Simulation summary

α-quartz SiO2 (P3_221); WC; energy relative to the I-42d structure: -15.58 meV/atom